Calculated properties

According to MACE-MPA-0 (machine-learned potential), Zn₄AuPt₃ (space group P4/mmm, #123) has a shear modulus (Hill average) of 50.37 GPa, a Young's modulus (Hill average) of 136.2 GPa, an elastic constant C11 of 236.2 GPa, an elastic constant C12 of 102.0 GPa, an elastic constant C13 of 130.5 GPa and an elastic constant C33 of 185.1 GPa.

At the PET-OMat-S (machine-learned potential) level, Ir₃PtZr₂Si₄ (space group P4̄m2, #115) shows a shear modulus (Hill average) of 59.30 GPa, a Young's modulus (Hill average) of 161.9 GPa, an elastic constant C11 of 250.6 GPa, an elastic constant C12 of 169.5 GPa, an elastic constant C13 of 167.4 GPa and an elastic constant C33 of 295.6 GPa.

At the PET-MAD-S 1.6+D3(BJ) (machine-learned potential) level, RnF₃ (space group P2₁/c, #14) shows a shear modulus (Hill average) of 10.94 GPa, a Young's modulus (Hill average) of 27.05 GPa and a Poisson's ratio (Hill average) of 0.236.

At the PET-OMat-S (machine-learned potential) level, MoMnFeAl (space group F-43m) shows a shear modulus (Hill average) of 114.7 GPa, a Young's modulus (Hill average) of 294.8 GPa, an elastic constant C11 of 384.1 GPa, an elastic constant C12 of 152.1 GPa, an elastic constant C44 of 113.7 GPa and a Poisson's ratio (Hill average) of 0.286.

At the PET-OMat-S (machine-learned potential) level, CuPt₂Si (space group Fmmm, #69) shows a shear modulus (Hill average) of 43.01 GPa, a Young's modulus (Hill average) of 120.0 GPa, a Poisson's ratio (Hill average) of 0.395, a longitudinal speed of sound in a polycrystal of 4.165 km/s, a transverse speed of sound in a polycrystal of 1.733 km/s and an elastic Debye temperature of 242.4 K.

At the PET-OMat-S (machine-learned potential) level, Ag₂B₂SSe₃ (space group P1, #1) (P1 order with 50% unlike pairs) shows a shear modulus (Hill average) of 24.11 GPa, a Young's modulus (Hill average) of 65.03 GPa, a highest zone-centre vibration of the computed cell of 623.4 cm⁻¹, an energy relative to the C2 order with 50% unlike pairs of 1.638 meV/atom, a Poisson's ratio (Hill average) of 0.349 and a longitudinal speed of sound in a polycrystal of 4.282 km/s.

According to PET-MAD-S 1.6 (machine-learned potential), PbTe (space group Cmcm, #63) has a shear modulus (Hill average) of 19.89 GPa, a Young's modulus (Hill average) of 50.96 GPa, an energy relative to the NiAs type structure of 0.000 meV/atom, a Poisson's ratio (Hill average) of 0.281, a longitudinal speed of sound in a polycrystal of 2.887 km/s and a transverse speed of sound in a polycrystal of 1.593 km/s. Measurements on PbTe (Fm-3m) find a Young's modulus of 58 GPa and a Poisson's ratio of 0.26. Measurements on PbTe (NaCl type, Fm-3m) find a transverse speed of sound of 1600 m/s. Measurements on PbTe (rock salt, Fm-3m) find a shear modulus of 21.1 GPa (ultrasonic sound velocity). Measurements on PbTe (rock-salt, Fm-3m) find a longitudinal speed of sound of 2910 m/s (ultrasonic).

According to DFT (PBEsol), PdGe₄ (space group P3₁21, #152) has a shear modulus (Hill average) of 35.89 GPa, a Young's modulus (Hill average) of 95.42 GPa, an elastic constant C11 of 139.9 GPa, an elastic constant C12 of 75.93 GPa, an elastic constant C13 of 66.83 GPa and an elastic constant C33 of 140.2 GPa.

According to DFT (PBEsol), NiRb₂H₄ (space group I4/mmm, #139) has a shear modulus (Hill average) of 7.13 GPa, a Young's modulus (Hill average) of 18.49 GPa, an elastic constant C11 of 21.85 GPa, an elastic constant C12 of 10.52 GPa and an elastic constant C13 of 10.37 GPa.

At the MACE-MPA-0 (machine-learned potential) level, Hg₃BeS₄ (space group P4̄3m, #215) shows a shear modulus (Hill average) of 22.18 GPa, a Young's modulus (Hill average) of 58.86 GPa, an elastic constant C11 of 73.77 GPa, an elastic constant C12 of 48.25 GPa, an elastic constant C44 of 32.11 GPa and a Poisson's ratio (Hill average) of 0.327.

At the DFT (PBEsol) level, In₃AgP₂Te₂ (space group P4̄m2, #115) shows a shear modulus (Hill average) of 20.21 GPa, a Young's modulus (Hill average) of 54.05 GPa, an elastic constant C11 of 86.52 GPa, an elastic constant C12 of 32.36 GPa, an elastic constant C13 of 46.20 GPa and an elastic constant C33 of 75.03 GPa.

At the GFN1-xTB (tight binding) level, InAl4P4As (space group I-4) (on the lattice of GaAl4P4As) shows a shear modulus (Hill average) of 31.85 GPa, a Young's modulus (Hill average) of 83.75 GPa, an elastic constant C11 of 109.8 GPa, an elastic constant C12 of 53.67 GPa, an elastic constant C13 of 61.44 GPa and an elastic constant C33 of 104.8 GPa.

At the EAM (force field) level, Fe₅PtPd₂ (space group Cmmm, #65) shows a shear modulus (Hill average) of 46.71 GPa, a Young's modulus (Hill average) of 127.4 GPa, a Poisson's ratio (Hill average) of 0.364, a longitudinal speed of sound in a polycrystal of 4.414 km/s, a transverse speed of sound in a polycrystal of 2.043 km/s and an elastic Debye temperature of 293.3 K.

At the r2SCAN meta-GGA level, Na2NbVS4 (space group P-6m2) shows a shear modulus (Hill average) of 55.20 GPa, a Young's modulus (Hill average) of 135.3 GPa, an elastic constant C11 of 170.9 GPa, an elastic constant C12 of 51.62 GPa and an elastic constant C13 of 35.60 GPa.

According to MACE-MPA-0 (machine-learned potential), Ag₇Pt₃ (space group Amm2, #38) has a shear modulus (Hill average) of 37.54 GPa, a Young's modulus (Hill average) of 101.4 GPa, a Poisson's ratio (Hill average) of 0.350, a longitudinal speed of sound in a polycrystal of 3.536 km/s, a transverse speed of sound in a polycrystal of 1.698 km/s and an elastic Debye temperature of 220.7 K.

According to DFT (PBEsol), La₂LuYO₆ (space group P3̄m1, #164) has a shear modulus (Hill average) of 31.32 GPa, a Young's modulus (Hill average) of 85.76 GPa, an elastic constant C11 of 170.6 GPa, an elastic constant C12 of 118.3 GPa and an elastic constant C13 of 67.80 GPa.

At the WC level, CaBa₂S₃ (space group P3̄m1, #164) shows a shear modulus (Hill average) of 28.78 GPa, a Young's modulus (Hill average) of 72.51 GPa, an elastic constant C11 of 83.29 GPa, an elastic constant C12 of 29.12 GPa and an elastic constant C13 of 36.36 GPa.

According to MACE-MPA-0 (machine-learned potential), Mn₃HgS₂Te₂ (space group R3m, #160) has a shear modulus (Hill average) of 14.65 GPa, a Young's modulus (Hill average) of 38.62 GPa, an elastic constant C11 of 61.14 GPa, an elastic constant C12 of 28.71 GPa, an elastic constant C13 of 19.38 GPa and an elastic constant C33 of 61.96 GPa.

At the PET-OMAD-S (machine-learned potential) level, Mo3WTi2C6 (space group P-3m1) shows a shear modulus (Hill average) of 143.6 GPa, a Young's modulus (Hill average) of 370.7 GPa, an elastic constant C11 of 478.0 GPa, an elastic constant C12 of 170.7 GPa, an elastic constant C13 of 227.3 GPa and an elastic constant C33 of 450.6 GPa.

According to SevenNet-0 (machine-learned potential), SnV₆Si (space group Pm3̄, #200) has a shear modulus (Hill average) of 52.77 GPa, a Young's modulus (Hill average) of 143.1 GPa, an elastic constant C11 of 231.3 GPa, an elastic constant C12 of 131.7 GPa, an elastic constant C44 of 54.87 GPa and a Poisson's ratio (Hill average) of 0.355.

According to PET-OMat-S (machine-learned potential), MnTiWReTa₄ (space group Pmm2, #25) has a shear modulus (Hill average) of 84.79 GPa, a Young's modulus (Hill average) of 224.7 GPa, a Poisson's ratio (Hill average) of 0.325, a longitudinal speed of sound in a polycrystal of 4.641 km/s, a transverse speed of sound in a polycrystal of 2.364 km/s and an elastic Debye temperature of 310.6 K.

At the rVV10 level, C₉H₇N₃OSe (space group P1̄, #2) shows a shear modulus (Hill average) of 5.78 GPa, a Young's modulus (Hill average) of 15.32 GPa and a Poisson's ratio (Hill average) of 0.325.

According to PET-OMat-S (machine-learned potential), SrCs₂ClI₃ (space group Immm, #71) (on the lattice of Cs2CaClI3) has a shear modulus (Hill average) of 5.36 GPa, a Young's modulus (Hill average) of 14.53 GPa, a Poisson's ratio (Hill average) of 0.356, a longitudinal speed of sound in a polycrystal of 2.512 km/s, a transverse speed of sound in a polycrystal of 1.187 km/s and an elastic Debye temperature of 109.4 K.

At the MACE-MPA-0 (machine-learned potential) level, Sn₅Ge₂C₃ (space group R3m, #160) shows a shear modulus (Hill average) of 11.75 GPa, a Young's modulus (Hill average) of 33.12 GPa, an elastic constant C11 of 92.85 GPa, an elastic constant C12 of 61.25 GPa, an elastic constant C13 of 40.14 GPa and an elastic constant C33 of 85.37 GPa.

According to PET-MAD-S 1.6 (machine-learned potential), GaMo₂C (space group R3̄m, #166) has a shear modulus (Hill average) of 40.88 GPa, a Young's modulus (Hill average) of 113.2 GPa, an elastic constant C11 of 253.6 GPa, an elastic constant C12 of 97.49 GPa, an elastic constant C13 of 145.7 GPa and an elastic constant C33 of 191.2 GPa.

According to MACE-MPA-0 (machine-learned potential), Ta₃Bi₄LiO₁₄ (space group C2/c, #15) has a shear modulus (Hill average) of 57.37 GPa, a Young's modulus (Hill average) of 145.2 GPa, a Poisson's ratio (Hill average) of 0.265, a longitudinal speed of sound in a polycrystal of 4.546 km/s, a transverse speed of sound in a polycrystal of 2.569 km/s and an elastic Debye temperature of 353.2 K.

According to r2SCAN meta-GGA, In3Al2P4As (space group Imm2) has a shear modulus (Hill average) of 39.33 GPa, a Young's modulus (Hill average) of 100.3 GPa, a Poisson's ratio (Hill average) of 0.276, a Vickers hardness (empirical estimate) of 5.939 GPa and a longitudinal speed of sound in a polycrystal of 5.537 km/s.

According to PET-OMat-S (machine-learned potential), Sn₄AuNi (space group P4/mmm, #123) has a shear modulus (Hill average) of 12.63 GPa, a Young's modulus (Hill average) of 35.68 GPa, an elastic constant C11 of 88.68 GPa, an elastic constant C12 of 63.92 GPa, an elastic constant C13 of 53.12 GPa and an elastic constant C33 of 93.50 GPa.

At the PET-OMat-S (machine-learned potential) level, PtCo4Pd (space group P3m1) shows a shear modulus (Hill average) of 78.67 GPa, a Young's modulus (Hill average) of 208.1 GPa, an elastic constant C11 of 338.4 GPa, an elastic constant C12 of 151.1 GPa, an elastic constant C13 of 116.4 GPa and an elastic constant C33 of 321.7 GPa.

At the PET-OMat-S (machine-learned potential) level, PdCoSi₄ (space group P4/mmm, #123) shows a shear modulus (Hill average) of 42.99 GPa, a Young's modulus (Hill average) of 116.4 GPa, an elastic constant C11 of 206.0 GPa, an elastic constant C12 of 81.60 GPa, an elastic constant C13 of 111.4 GPa and an elastic constant C33 of 171.4 GPa.

According to PET-OMat-S (machine-learned potential), Pt₄CoMn₃ (space group C2/m, #12) (remark: not the ground state) has a shear modulus (Hill average) of 74.95 GPa, a Young's modulus (Hill average) of 191.7 GPa, a Poisson's ratio (Hill average) of 0.279, a longitudinal speed of sound in a polycrystal of 4.118 km/s, a transverse speed of sound in a polycrystal of 2.280 km/s and an elastic Debye temperature of 310.4 K.

At the PET-MAD-S 1.6+D3(BJ) (machine-learned potential) level, CdHg3Se4 (space group R3m) shows a shear modulus (Hill average) of 12.24 GPa, a Young's modulus (Hill average) of 33.89 GPa, an elastic constant C11 of 70.77 GPa, an elastic constant C12 of 40.94 GPa, an elastic constant C13 of 35.84 GPa and an elastic constant C33 of 74.30 GPa.